Cd2SrF6 (P-31m, #162)
functional: r2SCAN meta-GGA
m_e* (DOS): 0.56 m0
300 K effective density of conduction-band states N_C: 1.1e+19 cm^-3
energy separation between the two lowest conduction bands: 4.39 eV
effective mass of a hole (m*_h): 5.4 m0
hole density-of-states effective mass: 7.8 m0
VB effective density of states at 300 K: 5.4e+20 cm^-3

rhombohedral BN
functional: r2SCAN+rVV10
m_e* (DOS): 1.6 m0
300 K effective density of conduction-band states N_C: 5e+19 cm^-3
effective mass of a hole (m*_h): 0.94 m0
hole density-of-states effective mass: 6.0 m0
VB effective density of states at 300 K: 3.7e+20 cm^-3

GeI2 (R-3m, #166)
functional: r2SCAN+rVV10
m_e* (DOS): 0.46 m0
300 K effective density of conduction-band states N_C: 7.8e+18 cm^-3
energy separation between the two lowest conduction bands: 0.41 eV
effective mass of a hole (m*_h): 1.2 m0
hole density-of-states effective mass: 3.3 m0
VB effective density of states at 300 K: 1.5e+20 cm^-3

Cu3Mo2O8(OH)2 (P-1)
functional: r2SCAN meta-GGA
m_e* (DOS): 4.9 m0
300 K effective density of conduction-band states N_C: 2.7e+20 cm^-3
E(next same-spin CB) − E(lowest CB): 0.07 eV
effective mass of a hole (m*_h): 15 m0
hole density-of-states effective mass: 13 m0
VB effective density of states at 300 K: 1.2e+21 cm^-3

CoS2O6F2 (P-3, #147)
functional: r2SCAN+U+rVV10
m_e* (DOS): 9.3 m0
300 K effective density of conduction-band states N_C: 7.2e+20 cm^-3
E(next same-spin CB) − E(lowest CB): 0.97 eV
energy separation to the opposite-spin conduction band minimum: 1.80 eV
effective mass of a hole (m*_h): 6.3 m0
hole density-of-states effective mass: 10 m0

Ni2CuSbO6 (R3, #146)
functional: r2SCAN+U
m_e* (DOS): 17 m0
300 K effective density of conduction-band states N_C: 1.7e+21 cm^-3
E(next same-spin CB) − E(lowest CB): 0.07 eV
effective mass of a hole (m*_h): 9.3 m0
hole density-of-states effective mass: 15 m0
VB effective density of states at 300 K: 1.4e+21 cm^-3

Mn3(PO4)2 (P21/c)
functional: r2SCAN+U
m_e* (DOS): 0.29 m0
300 K effective density of conduction-band states N_C: 4e+18 cm^-3
E(next same-spin CB) − E(lowest CB): 1.20 eV
energy separation to the opposite-spin conduction band minimum: 0.31 eV
effective mass of a hole (m*_h): 3.5 m0
hole density-of-states effective mass: 8.8 m0

Li3Mg5GeBi3 (R3m, #160)
functional: r2SCAN+rVV10
m_e* (DOS): 0.72 m0
300 K effective density of conduction-band states N_C: 1.5e+19 cm^-3
energy separation between the two lowest conduction bands: 0.34 eV
effective mass of a hole (m*_h): 0.41 m0
hole density-of-states effective mass: 1.2 m0
VB effective density of states at 300 K: 3.5e+19 cm^-3

Y2OC2N4 (C2/c, #15)
functional: r2SCAN meta-GGA
m_e* (DOS): 5.7 m0
300 K effective density of conduction-band states N_C: 3.4e+20 cm^-3
energy separation between the two lowest conduction bands: 0.31 eV
effective mass of a hole (m*_h): 1.9 m0
hole density-of-states effective mass: 3.6 m0
VB effective density of states at 300 K: 1.7e+20 cm^-3

NpLi8Se6 (R-3, #148)
functional: r2SCAN meta-GGA
m_e* (DOS): 9.4 m0
300 K effective density of conduction-band states N_C: 7.2e+20 cm^-3
E(next same-spin CB) − E(lowest CB): 0.00 eV
effective mass of a hole (m*_h): 5.9 m0
hole density-of-states effective mass: 5.7 m0
VB effective density of states at 300 K: 3.4e+20 cm^-3

MoY2SiO8 (I-4, #82)
functional: r2SCAN meta-GGA
m_e* (DOS): 6.0 m0
300 K effective density of conduction-band states N_C: 3.7e+20 cm^-3
energy separation between the two lowest conduction bands: 0.73 eV
effective mass of a hole (m*_h): 7.0 m0
hole density-of-states effective mass: 18 m0
VB effective density of states at 300 K: 1.9e+21 cm^-3

CsNaNpF6 (P-31c)
functional: r2SCAN meta-GGA
m_e* (DOS): 32 m0
300 K effective density of conduction-band states N_C: 4.4e+21 cm^-3
E(next same-spin CB) − E(lowest CB): 0.00 eV
energy separation to the opposite-spin conduction band minimum: 0.24 eV
hole density-of-states effective mass: 46 m0
VB effective density of states at 300 K: 7.9e+21 cm^-3

antiperovskite Mg3AsN
functional: r2SCAN meta-GGA
m_e* (DOS): 0.77 m0
300 K effective density of conduction-band states N_C: 1.7e+19 cm^-3
energy separation between the two lowest conduction bands: 0.00 eV
effective mass of a hole (m*_h): 0.60 m0
hole density-of-states effective mass: 1.3 m0
VB effective density of states at 300 K: 3.6e+19 cm^-3

SmKTe2 (R-3m, #166)
functional: r2SCAN+rVV10
m_e* (DOS): 1.3 m0
300 K effective density of conduction-band states N_C: 3.7e+19 cm^-3
energy separation between the two lowest conduction bands: 2.03 eV
effective mass of a hole (m*_h): 0.52 m0
hole density-of-states effective mass: 1.0 m0
VB effective density of states at 300 K: 2.5e+19 cm^-3

NbRb3PoSe3 (R3m, #160)
functional: r2SCAN+rVV10
m_e* (DOS): 2.3 m0
300 K effective density of conduction-band states N_C: 8.5e+19 cm^-3
energy separation between the two lowest conduction bands: 0.00 eV
effective mass of a hole (m*_h): 2.5 m0
hole density-of-states effective mass: 4.9 m0
VB effective density of states at 300 K: 2.7e+20 cm^-3

AuGdBaSe3 (Cmcm, #63)
functional: r2SCAN+rVV10
m_e* (DOS): 1.4 m0
300 K effective density of conduction-band states N_C: 4.3e+19 cm^-3
E(next same-spin CB) − E(lowest CB): 0.01 eV
effective mass of a hole (m*_h): 0.62 m0
hole density-of-states effective mass: 0.71 m0
VB effective density of states at 300 K: 1.5e+19 cm^-3

C24H22K2O12P4 (P-1, #2)
functional: r2SCAN+rVV10
m_e* (DOS): 8.0 m0
300 K effective density of conduction-band states N_C: 5.7e+20 cm^-3
energy separation between the two lowest conduction bands: 0.09 eV
effective mass of a hole (m*_h): 19 m0
hole density-of-states effective mass: 11 m0
VB effective density of states at 300 K: 9.8e+20 cm^-3

Co4Y3Ca9O24 (P1, #1)
functional: r2SCAN+U
m_e* (DOS): 9.6 m0
300 K effective density of conduction-band states N_C: 7.4e+20 cm^-3
E(next same-spin CB) − E(lowest CB): 0.21 eV
energy separation to the opposite-spin conduction band minimum: 0.74 eV
effective mass of a hole (m*_h): 13 m0
hole density-of-states effective mass: 5.8 m0

C12H19N3O4 (Pc, #7)
functional: r2SCAN+rVV10
m_e* (DOS): 9.2 m0
300 K effective density of conduction-band states N_C: 7e+20 cm^-3
energy separation between the two lowest conduction bands: 0.00 eV
effective mass of a hole (m*_h): 5.6 m0
hole density-of-states effective mass: 6.9 m0
VB effective density of states at 300 K: 4.6e+20 cm^-3

Rb2NpPu2Se6 (C2/m)
functional: r2SCAN+rVV10
m_e* (DOS): 9.1 m0
300 K effective density of conduction-band states N_C: 6.9e+20 cm^-3
E(next same-spin CB) − E(lowest CB): 0.00 eV
energy separation to the opposite-spin conduction band minimum: 0.95 eV
effective mass of a hole (m*_h): 18 m0
hole density-of-states effective mass: 12 m0

C12H18N6O (C2/c, #15)
functional: r2SCAN+rVV10
m_e* (DOS): 10 m0
300 K effective density of conduction-band states N_C: 8e+20 cm^-3
energy separation between the two lowest conduction bands: 0.00 eV
effective mass of a hole (m*_h): 2.0 m0
hole density-of-states effective mass: 4.8 m0
VB effective density of states at 300 K: 2.6e+20 cm^-3

CrCaNaCl6 (P-31c, #163)
functional: r2SCAN+U+rVV10
m_e* (DOS): 12 m0
300 K effective density of conduction-band states N_C: 1.1e+21 cm^-3
E(next same-spin CB) − E(lowest CB): 0.00 eV
energy separation to the opposite-spin conduction band minimum: 1.29 eV
effective mass of a hole (m*_h): 6.6 m0
hole density-of-states effective mass: 9.0 m0

Hf2ZrPt4Sb4 (I-42m)
functional: r2SCAN meta-GGA
m_e* (DOS): 0.84 m0
300 K effective density of conduction-band states N_C: 1.9e+19 cm^-3
energy separation between the two lowest conduction bands: 0.05 eV
effective mass of a hole (m*_h): 0.57 m0
hole density-of-states effective mass: 2.1 m0
VB effective density of states at 300 K: 7.4e+19 cm^-3

Cd2LaNaO4 (I4/mmm, #139)
functional: r2SCAN meta-GGA
m_e* (DOS): 0.21 m0
300 K effective density of conduction-band states N_C: 2.4e+18 cm^-3
energy separation between the two lowest conduction bands: 4.37 eV
effective mass of a hole (m*_h): 0.96 m0
hole density-of-states effective mass: 6.2 m0
VB effective density of states at 300 K: 3.9e+20 cm^-3